Simulation summary

Calculations on Mg6PtCu5 in Cmmm with DFT (r2SCAN) yield a colour parameter L* of 91, a CIELAB a* (+ red, − green) of -1, a color parameter b* of 2 and a chroma (C*_ab) of 3. Calculations on SnAlAu4Cu2 in R-3m, #166 with DFT (r2SCAN) yield a colour parameter L* of 85, a CIELAB a* (+ red, − green) of 1, a color parameter b* of 2 and a chroma (C*_ab) of 3. With DFT (r2SCAN), we obtain for PtRhGe2 in P21/m, #11 a colour parameter L* of 77, a CIELAB a* (+ red, − green) of -1, a color parameter b* of 0.00 and a chroma (C*_ab) of 1. Calculations on AuCu2Ca2 in C2/m, #12 with DFT (r2SCAN) yield a colour parameter L* of 81, a CIELAB a* (+ red, − green) of -1, a color parameter b* of 4 and a chroma (C*_ab) of 4. With DFT (r2SCAN), we obtain for InZn2Au2Ba in P-3m1, #164 a colour parameter L* of 84, a CIELAB a* (+ red, − green) of 1, a color parameter b* of -4 and a chroma (C*_ab) of 4. With DFT (r2SCAN), we obtain for PtPd6Sc in P4/mmm, #123 a colour parameter L* of 81, a CIELAB a* (+ red, − green) of -2, a color parameter b* of -3 and a chroma (C*_ab) of 3. Calculations on Sc4IrPd3 in P4/mmm with DFT (r2SCAN) yield a colour parameter L* of 72, a CIELAB a* (+ red, − green) of 2, a color parameter b* of 21 and a chroma (C*_ab) of 21. Calculations on Zn4AgLa2Si3 in P-4m2, #115 with DFT (r2SCAN) yield a colour parameter L* of 79, a CIELAB a* (+ red, − green) of -1, a color parameter b* of 0.00 and a chroma (C*_ab) of 1. Calculations on Cu6Sr2P5 in I4/mmm, #139 with DFT (r2SCAN) yield a colour parameter L* of 71, a CIELAB a* (+ red, − green) of -4, a color parameter b* of 1 and a chroma (C*_ab) of 4. Calculations on NiLa2Si2 in C2/m, #12 with DFT (r2SCAN) yield a colour parameter L* of 73, a CIELAB a* (+ red, − green) of 1, a color parameter b* of 1 and a chroma (C*_ab) of 1. With DFT (r2SCAN), we obtain for scandium nickel borocarbide in I4/mmm, #139 a colour parameter L* of 76, a CIELAB a* (+ red, − green) of 3, a color parameter b* of 4 and a chroma (C*_ab) of 4. Calculations on NiTa2Te5 in Cmcm, #63 with r2SCAN+rVV10 yield a colour parameter L* of 70, a CIELAB a* (+ red, − green) of -2, a color parameter b* of 2 and a chroma (C*_ab) of 3. With DFT (r2SCAN), we obtain for Rh2Pt6Sn in P42/mnm a colour parameter L* of 86, a CIELAB a* (+ red, − green) of 0.00, a color parameter b* of 3 and a chroma (C*_ab) of 3. Calculations on CuCaSrAs2 in Cmc21, #36 with DFT (r2SCAN) yield a colour parameter L* of 54, a CIELAB a* (+ red, − green) of -1, a color parameter b* of -14 and a chroma (C*_ab) of 14. Calculations on AgMg2Sc2 in I4/mmm, #139 with DFT (r2SCAN) yield a colour parameter L* of 79, a CIELAB a* (+ red, − green) of 3, a color parameter b* of 14 and a chroma (C*_ab) of 14. With DFT (r2SCAN), we obtain for Ag4Au2Sn3 in C2/m a colour parameter L* of 85, a CIELAB a* (+ red, − green) of 1, a color parameter b* of 1 and a chroma (C*_ab) of 1.